Simulation summary

When anatase-structured TiO2 (I41/amd, stress-free) is calculated with r²SCAN+rVV10 (remark: not checked against measurements), the mean bond distance around Ti is 1.945 angstrom and the effective coordination number (ECoN) of Ti is 6.